Task: estimate the ωB97M-V//r2SCAN+rVV10 result for atomic Cl adsorbed on fluorinated α-Al2O3(0001), with 5.1 terminal F and 5.1 bridging F per nm² (0.73/nm² coverage) (remark: not checked against measurements).
Answer: adsorption energy (negative if bound) -0.32 eV and adsorption energy (against half a free Cl2 molecule) 0.93 eV

Q: What does DFT (PBEsol) give for the band of the scissor of NH2 bonded to Al (2 modes per cell) at the reacting site after the step N-H* + Hf(NMe2)4 → N-Hf(NMe2)3* + HNMe2 on AlN(10-10) with NH2 and H coadsorbed one per site on all first-layer Al and N atoms respectively (supercell cross-section 0.9 nm²) (remark: not checked against measurements; the product may have lower forms; rough, from few k-points)?
A: The infrared intensity (per cell, summed over both in-plane directions) is 50 km/mol.

Q: What does r2SCAN+rVV10 give for ferroelectric orthorhombic (Pca2_1) HfO2 with 3.12% uncompensated oxygen vacancies (per O site) (single-domain (001)-oriented film, +2% biaxial strain, Hf32O62 supercell, axis 1 along the long axis, axis 3 along the polarization referenced to fluorite)?
A: The clamped-ion piezoelectric constant e33 is 0.58 C/m², the internal-strain part of the piezoelectric constant e33 is -2.81 C/m² and the clamped-ion elastic constant C33 is 419 GPa.

Q: What does harmonic transition-state theory on r2SCAN+rVV10//rev-vdW-DF2 give for the reaction SiIN(CH3)2* → SiN(CH3)2* + I* on Si-terminated hexagonal MoSi2(10-11) (remark: the same calculation in rev-vdW-DF2 missed its lab check on barriers; the saddle has no imaginary mode on a rigid slab)?
A: The log10 of the forward rate constant in s⁻¹ (200 °C) is 7.7, the log10 of the forward rate constant in s⁻¹ (300 °C) is 8.6 and the log10 of the forward rate constant in s⁻¹ (400 °C) is 9.3.

Q: What does HSE06 hybrid DFT give for the (N_O–v_O) defect complex in InGaZnO4 [P2/m] (Ga and Zn ordered in rows, charge 0, spin 1/2, on the O site with 2 Ga and 2 Zn at a mean 1.99 Å and the O site with 2 Ga and 2 Zn at a mean 2.03 Å, about C1 symmetry, nucleus: In with 6 O at 2.16 to 2.24 Å, 4.85 Å from the atom with the most spin) (remark: this charge is never the stable one)?
A: The quadrupole coupling eQVzz/h of ¹¹⁵In is 187 MHz, the field-gradient asymmetry η is 0.54, the net spin on the atom (in its Voronoi cell) is 0.002 electrons and the net s spin on the atom (in its PAW sphere) is 0.001 electrons.

Task: estimate the DFT (PBEsol) result for off-center C on the Al site in HfAl [Cmcm] (remark: not checked against measurements).
Answer: formation energy relative to that of C's most stable site (extreme Hf-rich limit, where a native defect costs no energy) 1.77 eV, formation energy relative to that of C's most stable site (extreme Al-rich limit, where a native defect costs no energy) 2.93 eV and formation energy relative to that of C's most stable site (chemical potentials midway between their two extremes) 2.35 eV

Q: What does PBEsol on r2SCAN geometries give for an extra Al atom in amorphous La2O3 (charge +3, mean over cells) (remark: not checked against measurements; a learned potential made the glass; may be too low, as a lower state was found; a lower path may be missing)?
A: The barrier to migrate 10 Å from its lowest site is 5.17 eV.

Q: What does r2SCAN+rVV10//rev-vdW-DF2 give for the reaction Al(C2H5)Br2* → Al(C2H5)Br* + Br* on Al/Sc-terminated Al3Sc(111) (remark: this method puts whole depositions too far uphill)?
A: The reaction energy (each species adsorbed separately) is -0.13 eV.